According to HSE, BiO6PdSr2 in P21/c has a calculated band gap Eg of 0.00 eV.
According to r²SCAN, Al2Ba8In in Immm has a calculated band gap Eg of 0.00 eV.
At the r²SCAN level, BiLaRh in Pnma shows a calculated band gap Eg of 0.00 eV.
At the HSE level, F6FeInK in C2/c shows a calculated band gap Eg of 2.79 eV.
At the HSE level, C16H13N3 in P-1 shows a calculated band gap Eg of 2.66 eV.
At the HSE level, Sn2SeBrCl in P2/c shows a calculated band gap Eg of 1.38 eV.
According to HSE, BiIRa2 in R-3m has a calculated band gap Eg of 1.44 eV.
At the HSE level, KNpO5Rb2 in Immm shows a calculated band gap Eg of 3.10 eV.